formula, symmetry, functional, result
LiTiSn(PO4)3, R3c, r2SCAN, nearest neighbours (P–O) 1.52 Å; nearest neighbours (Ti–O) 1.91 Å; nearest neighbours (Sn–O) 1.99 Å; nearest neighbours (Li–O) 2.16 Å
Ca5 Ir19 P12, P6̄2m, r2SCAN, nearest neighbours (Ir–P) 2.26 Å; nearest neighbours (Ca–P) 2.94 Å
Sc1 Si2 Zr2, P4/mbm, r2SCAN, nearest neighbours (Si–Si) 2.47 Å; nearest neighbours (Zr–Si) 2.79 Å; nearest neighbours (Sc–Si) 2.81 Å
Zn3 Zr4, I4/mmm, r2SCAN, nearest neighbours (Zn–Zn) 2.62 Å; nearest neighbours (Zr–Zn) 2.93 Å
Cu6 La1 Sr2, P6/mmm, r2SCAN, nearest neighbours (Cu–Cu) 2.44 Å; nearest neighbours (La–Cu) 3.19 Å; nearest neighbours (Sr–Cu) 3.21 Å
Ni1 Te1 Zn1, R3m, r2SCAN+rVV10, nearest neighbours (Zn–Ni) 2.38 Å; nearest neighbours (Ni–Te) 2.50 Å
magnesium metagermanate, Pmma, r2SCAN, nearest neighbours (Ge–O) 1.72 Å; nearest neighbours (Mg–O) 1.98 Å
Mn3VSb2(PO4)6, R3, r2SCAN+U, nearest neighbours (P–O) 1.50 Å; nearest neighbours (Mn–O) 1.85 Å; nearest neighbours (V–O) 1.87 Å; nearest neighbours (Sb–O) 2.04 Å
D03 Fe₃Ni, -, r2SCAN, nearest neighbours (Fe–Fe) 2.47 Å; nearest neighbours (Fe–Ni) 2.47 Å
bismuth metasilicate, Pnma, r2SCAN, nearest neighbours (Si–O) 1.62 Å; nearest neighbours (Bi–O) 2.11 Å
Mg3 Pt1 Y4, P4/mmm, r2SCAN, nearest neighbours (Y–Pt) 3.05 Å; nearest neighbours (Y–Mg) 3.25 Å
As2 Fr2 Pd1, Cmcm, r2SCAN+rVV10, nearest neighbours (As–As) 2.40 Å; nearest neighbours (Pd–As) 2.51 Å; nearest neighbours (Fr–Pd) 3.55 Å; nearest neighbours (Fr–As) 3.73 Å
La2Ni3Al5, Cmc21, r2SCAN, nearest neighbours (Ni–Al) 2.42 Å; nearest neighbours (La–Ni) 2.60 Å
bismuth dioxide, Pmc2₁, r2SCAN, nearest neighbours (Bi–O) 2.04 Å
As2 Ca1 Rh3, C2/m, r2SCAN, nearest neighbours (Rh–As) 2.36 Å; nearest neighbours (Ca–As) 3.02 Å
C3 Hf2 V2, C2/m, r2SCAN, nearest neighbours (V–C) 2.02 Å; nearest neighbours (Hf–C) 2.25 Å